## Y2Ni3PdGe4 (space group #115)
r2SCAN results
average net Bader charge per Y atom: 1.75 e
average net Bader charge per Ni atom: -0.50 e
average net Bader charge per Pd atom: -0.74 e
average net Bader charge per Ge atom: -0.31 e

## CaMgAg4Zn2 (space group #166)
r2SCAN results
average net Bader charge per Ca atom: 1.40 e
average net Bader charge per Mg atom: 1.58 e
average net Bader charge per Ag atom: -0.75 e
average net Bader charge per Zn atom: 0.01 e

## Rb3Ce2ThS6 (space group #12)
r2SCAN+rVV10 results
average net Bader charge per Rb atom: 0.78 e
average net Bader charge per Ce atom: 1.80 e
average net Bader charge per Th atom: 2.29 e
average net Bader charge per S atom: -1.37 e

## Sr5In9 (space group R-3m)
r2SCAN results
average net Bader charge per Sr atom: 1.30 e
average net Bader charge per In atom: -0.72 e

## ErSeI (space group #59)
r2SCAN+rVV10 results
average net Bader charge per Er atom: 1.90 e
average net Bader charge per Se atom: -1.27 e
average net Bader charge per I atom: -0.64 e

## InPO4·H2O (space group P-1)
r2SCAN results
average net Bader charge per In atom: 2.13 e
average net Bader charge per H atom: 0.65 e
average net Bader charge per P atom: 3.88 e
average net Bader charge per O atom: -1.46 e

## Bi2PdO4 (space group Pbca)
r2SCAN results
average net Bader charge per Bi atom: 1.86 e
average net Bader charge per Pd atom: 0.84 e
average net Bader charge per O atom: -1.14 e

## HfTi2Ni9 (space group #123)
r2SCAN results
average net Bader charge per Hf atom: 1.60 e
average net Bader charge per Ti atom: 1.47 e
average net Bader charge per Ni atom: -0.50 e

## KCa2Nb3O10 (space group #11)
r2SCAN results
average net Bader charge per K atom: 0.89 e
average net Bader charge per Ca atom: 1.63 e
average net Bader charge per Nb atom: 2.84 e
average net Bader charge per O atom: -1.27 e

## MgInSn2 (space group #63)
r2SCAN results
average net Bader charge per Mg atom: 1.47 e
average net Bader charge per In atom: -0.12 e
average net Bader charge per Sn atom: -0.67 e

## Na2CeSnSe4 (space group #10)
r2SCAN+rVV10 results
average net Bader charge per Na atom: 0.85 e
average net Bader charge per Ce atom: 1.82 e
average net Bader charge per Sn atom: 1.09 e
average net Bader charge per Se atom: -1.15 e

## CuPdTeO6 (space group C2/c)
r2SCAN+U results
average net Bader charge per Cu atom: 1.38 e
average net Bader charge per Pd atom: 1.53 e
average net Bader charge per Te atom: 3.37 e
average net Bader charge per O atom: -1.05 e

## NaCaScF6 (space group #102)
r2SCAN results
average net Bader charge per Na atom: 0.91 e
average net Bader charge per Ca atom: 1.69 e
average net Bader charge per Sc atom: 2.26 e
average net Bader charge per F atom: -0.81 e

## Rh2InSi (space group #123)
r2SCAN results
average net Bader charge per Rh atom: -0.79 e
average net Bader charge per In atom: 0.53 e
average net Bader charge per Si atom: 1.04 e

## Ag6Zn5 (space group #12)
r2SCAN results
average net Bader charge per Ag atom: -0.17 e
average net Bader charge per Zn atom: 0.20 e

## Ba6IrAg (space group #163)
r2SCAN results
average net Bader charge per Ba atom: 0.67 e
average net Bader charge per Ir atom: -2.38 e
average net Bader charge per Ag atom: -1.60 e

## CuInI3Br (space group P1)
r2SCAN+rVV10 results
average net Bader charge per Cu atom: 0.43 e
average net Bader charge per In atom: 1.19 e
average net Bader charge per I atom: -0.37 e
average net Bader charge per Br atom: -0.52 e

## AgZn7Al4 (space group #164)
r2SCAN results
average net Bader charge per Ag atom: -0.18 e
average net Bader charge per Zn atom: -0.30 e
average net Bader charge per Al atom: 0.57 e

## Pb3TiO6 (space group #36)
r2SCAN results
average net Bader charge per Pb atom: 1.64 e
average net Bader charge per Ti atom: 2.17 e
average net Bader charge per O atom: -1.18 e

## WMo3 (space group #65)
r2SCAN results
average net Bader charge per W atom: -0.11 e
average net Bader charge per Mo atom: 0.04 e

## HfZr2InC (space group #123)
r2SCAN results
average net Bader charge per Hf atom: 1.27 e
average net Bader charge per Zr atom: 1.33 e
average net Bader charge per In atom: -1.52 e
average net Bader charge per C atom: -2.41 e

## PbCu2GeS4 (space group #121)
r2SCAN results
average net Bader charge per Pb atom: 1.12 e
average net Bader charge per Cu atom: 0.53 e
average net Bader charge per Ge atom: 1.38 e
average net Bader charge per S atom: -0.89 e

## La2FeAl (space group #8)
r2SCAN results
average net Bader charge per La atom: 0.71 e
average net Bader charge per Fe atom: -1.91 e
average net Bader charge per Al atom: 0.49 e

## Cs2Pb3F8 (space group #12)
r2SCAN results
average net Bader charge per Cs atom: 0.92 e
average net Bader charge per Pb atom: 1.58 e
average net Bader charge per F atom: -0.82 e